DFT (r2SCAN) gives neutral antisite Sn on the Si sublattice (Sn_{Si}) in SnSiGe2 (space group #115) (32-site supercell, all Δμ = 0 relative to the elemental phases) an E_form of 0.0 eV. DFT (LDA) predicts that the neutral Hf self-interstitial (Hf_{i}) in VHf3TaS10 (space group #156) (45-site supercell, all Δμ = 0 relative to the elemental phases) (remark: doubtful: it includes the strain energy of another functional's geometry) has an E_form of -2.0 eV. hybrid DFT (HSE06) gives a neutral As vacancy (site 6 of 8) in In3AlAs4 (space group R3m) (48-atom cell, from the pure elements) (remark: doubtful) an E_form of 3.0 eV. r2SCAN+rVV10 predicts that a neutral In vacancy defect (Vac_{In}) in Rh7In (space group #225) (32-atom host supercell, In-rich regime) has an E_form of 2.7 eV. MACE-MPA-0 (machine-learned potential) gives a neutral Ti vacancy in TiW2Al5 (space group P4/mmm) (32-atom cell, from the pure elements) an E_form of 1.8 eV. SOGGA predicts that a neutral H interstitial defect (H_{i}) in Y2ZnAl (space group #123) (32-site supercell, all Δμ = 0 relative to the elemental phases) (remark: doubtful: it includes the strain energy of another functional's geometry) has an E_form of -0.4 eV. r2SCAN-L gives neutral antisite Ga on the Ni sublattice (Ga_{Ni}) in NiGaAlO4 (space group #74) (28-site supercell, all Δμ = 0 relative to the elemental phases) (remark: not the ground state; doubtful: it includes the strain energy of another functional's geometry) an E_form of 0.0 eV. SevenNet-l3i5 (machine-learned potential) predicts that a neutral O vacancy (4-fold site) in SrCO3 (space group Imm2) (30-atom cell, from the pure elements) has an E_form of 4.3 eV.